{"compound": "NbCuSe2", "space_group": "P6_3mc, No. 186", "system": "neutral niobium-site vacancy, simulation box of 32 atoms", "method": "MS1", "N(E) within ~0.4 eV of E_F [states/eV per atom]": 0.254}
{"compound": "LuMn2C2", "space_group": "Fddd", "method": "HSE12s", "N(E) within ~0.4 eV of E_F [states/eV per atom]": 0.202}
{"compound": "NpOS", "space_group": "P4/nmm, No. 129", "system": "neutral neptunium-site vacancy, simulation box of 24 atoms", "method": "PBEsol+SOC", "remark": "doubtful", "N(E) within ~0.4 eV of E_F [states/eV per atom]": 1.327}
{"compound": "rock-salt indium arsenide", "space_group": "Fm-3m, No. 225", "system": "lithium at the indium position, 1 out of 16", "method": "HSE06", "N(E) within ~0.4 eV of E_F [states/eV per atom]": 0.430}